First-principles data

Q: What does HSE06 (partly with r2SCAN force constants) + T-matrix and Boltzmann transport give for Ga on Si's site in 4H-SiC (P63mc) (4H polytype, hexagonal (h) Si site, charge -1, no free-carrier scattering, 1e20 defects/cm³, 300 K, relaxation-time approximation) (remark: the same calculation in r2SCAN missed its lab check on dopants that give free carriers; the defect's scattering is probably a little low; from a small supercell, whose images affect the defect strongly)?
A: The ν at 50% cumulative κ_L is 2.7 THz and the phonon mean free path ℓ at which the normalised accumulated κ is 50% is 1300 nm.